DFT results

Within PBEsol, AgLi₂NbS₄ (P4̄2m) is found to have an E_f of -0.92 eV per atom.
Within r2SCAN, Pd₃PtS₄ (Fmmm) is found to have an E_f of -0.49 eV per atom.